First-principles data

According to DFT-HSE06, an As vacancy near the heterointerface of In$_{0.5}$Ga$_{0.5}$P grown pseudomorphically on GaAs(001) (2.1 Å into the GaAs from interface 1, at a site bonded to 4 Ga) (remark: one site in one model; one charge is only metastable; includes a wider rearrangement of the stack; this method missed its lab check; includes rebonding) has an E$_{T}$,vert(-1→-2) − E$_{V}$(GaAs) of 1.61 eV, a reorganization energy in the final charge state, q = -1 → -2 of 0.33 eV, an E$_{T}$,vert(-2→-1) − E$_{V}$(GaAs) of 0.60 eV, a reorganization energy in the final charge state, q = -2 → -1 of 0.68 eV and a ΔQ (-1/-2) of 15.9 amu^½ Å.

According to DFT-HSE06, the oxygen vacancy near the interface between HfO$_{2}$ and Ga-terminated GaAs(001) (5.7 Å into the amorphous HfO2 from interface 2, the lower cation-terminated (001) face of GaAs against HfO2, at a site bonded to 3 Hf) (remark: one site in one model; one charge is only metastable; not converged with the cell's size; this method missed its lab check; includes rebonding) has an E$_{T}$,vert(0→+1) − E$_{V}$(GaAs) of 0.96 eV, a reorganization energy in the final charge state, q = 0 → +1 of 1.89 eV and a ΔQ (+1/0) of 27.1 amu^½ Å.